Calculations on Ag2Ga4Zr3 (C2/m) with DFT (r2SCAN) yield a CIELAB lightness L* of 75, a redness (a*) of 1, a yellowness (b*) of 3 and a metric chroma C*ab of 3.

With DFT (r2SCAN), we obtain for AgCaF6Pd (C2/c) a me* (15° from [101]) of 3.5 m0, an effective mass of electrons along the crystallographic b axis of 7.0 m0 and a me* (11° from [10−1]) of 26 m0.

Calculations on ordered AgTe0.5S0.5 (Cm) with r2SCAN+rVV10 yield a formation energy relative to the convex hull of 50 meV atom⁻¹, an energy of cohesion of 3.01 eV per atom, a density of 6.69 g cm⁻³ and a heat of formation with spin-orbit effects included of -0.029 eV per atom.

Calculations on Bi5La8Te (I-4) with r2SCAN+rVV10 yield an average Bader volume of La of 26.6 Å3, an average Bader volume of Bi of 43.5 Å3 and an average Bader volume of Te of 40.8 Å3.

With r2SCAN+rVV10, we obtain for AsK2Tl (P21/m) an average Bader volume of K of 24.3 Å3, an average Bader volume of Tl of 44.0 Å3 and an average Bader volume of As of 45.9 Å3.

With r2SCAN+rVV10, we obtain for F8GaRbSn2 (P-1) an occupation n_5s per Sn atom of 1.7, a VBM-referenced center of mass of the occupied Sn 5s partial DOS of -3.37 eV, an occupation n_5p per Sn atom of 0.9, a VBM-referenced center of mass of the occupied Sn 5p partial DOS of -3.68 eV, an occupation n_2p per F atom of 5.6 and a VBM-referenced center of mass of the occupied F 2p partial DOS of -4.19 eV.

Calculations on B2Ce5N6 (C2/m) with hybrid DFT (HSE06) yield a theoretical bandgap of 0.00 eV.

Calculations on ordered Sr0.5Ca0.5GaSi (P63/mmc) with DFT (r2SCAN) yield an interband ε2 at 3 eV of 12 and an interband ε2 at 5 eV of 7.3.

With DFT (r2SCAN), we obtain for AgBiPdPt (F-43m) an average Bader volume of Pd of 17.3 Å3, an average Bader volume of Pt of 20.4 Å3, an average Bader volume of Ag of 16.2 Å3 and an average Bader volume of Bi of 19.4 Å3.

Calculations on TbFe2Al10 (Cmcm) with DFT (r2SCAN) yield a maximum sphere-projected spin moment ms without 4f moments of 0.86 Bohr magnetons and an energy by which the best altermagnetic configuration is favored over the best non-altermagnetic one of -5.3 meV per magnetic atom.

With DFT (r2SCAN), we obtain for GaNi5Si (P4/mmm) a shear modulus of 72.2 GPa, a Young's modulus of 193 GPa, a Poisson's coefficient ν of 0.34, a density of 8.06 g cm⁻³, a bulk modulus of 197 GPa and a Ranganathan–Ostoja-Starzewski anisotropy index of 1.8.

Calculations on Co3Er2Ge5 (C2/c) with DFT (r2SCAN) yield an occupation n_4p per Ge atom of 2.9 and an EF-referenced center of mass of the occupied Ge 4p partial DOS of -3.87 eV.

With r2SCAN+rVV10, we obtain for Br5La4Se (C2/m) a La 5d partial density of states at the Fermi level per eV per La atom of 0.47, a La 4f partial density of states at the Fermi level per eV per La atom of 0.10, a Se 4p partial density of states at the Fermi level per eV per Se atom of 0.019 and a Br 4p partial density of states at the Fermi level per eV per Br atom of 0.020.

Calculations on Fe2Ga3O12Y3 (Ia-3d) with r2SCAN+U yield a splitting between the top valence band and the next same-spin band of 0.00 eV.

With r2SCAN+rVV10, we obtain for beta-Cl4Re an E_form of -0.90 eV per atom.

With DFT (r2SCAN), we obtain for Au4Mg3 (R-3) a real relative permittivity (n² − k²) at 633 nm of -25 and an imaginary permittivity ε″ at 633 nm of 16.